First-principles data

Task: estimate the DFT (PBEsol) result for randomly placed Rh atoms on Ni sites in NiSi (Pnma) (12.0 per 100 lattice sites, or 24% of the Ni sites) (remark: a cell changed shape, which a film might not allow).
Answer: minimum Rh–Rh nearest-neighbor distance 2.75 Å, minimum interatomic distance r$_{min}$ for Rh-Ni pairs 2.68 Å, minimum interatomic distance r$_{min}$ for Rh-Si pairs 2.28 Å, minimum Ni–Ni nearest-neighbor distance 2.64 Å, minimum interatomic distance r$_{min}$ for Ni-Si pairs 2.21 Å and minimum Si–Si nearest-neighbor distance 2.57 Å